Simulation summary

DFT-PBE run on Cd3STe2 (I-4m2), biaxially strained by -1% in the (100) plane finished: average volume per atom = 32 Å³/atom
DFT-PBE run on NbSi5C3Ge3 (P3m1) finished: average volume per atom = 16 Å³/atom
Stillinger-Weber (force field) run on ordered Hg0.25Cd0.75S0.5Se0.5 (P3m1), biaxially strained by +1% in the (0001) plane finished: average volume per atom = 27 Å³/atom
PET-OMat-S (machine-learned potential) run on Ni3PdGeSi3 (Pm), -2% axial strain in the [010] direction finished: average volume per atom = 13 Å³/atom
DFT-PBEsol run on Sn3PbS4 (Pm-3m) finished: average volume per atom = 24 Å³/atom
DFT-PBEsol run on HfCdAs2O8 (I-4m2), biaxially strained by -2.4% in the (001) plane finished: average volume per atom = 12 Å³/atom
DFT (LDA) run on orthorhombic BiNiO3 (Pnma), +1% biaxial strain in the (001) plane finished: average volume per atom = 11 Å³/atom
PBE+D3(BJ) run on Mo2WTaSe8 (Pmm2), biaxially strained by +1.5% in the (010) plane finished: average volume per atom = 21 Å³/atom